Computed values

In3SrNaP4 (P-43m, #215), (001) in-plane biaxial strain of +3%, no out-of-plane cell relaxation
functional: HSE06 hybrid DFT
calculated smallest direct gap: 0.637 eV

Hg2PBr, ultrathin sheet
functional: DFT (PBEsol)
remark: doubtful
work function: 3.9 eV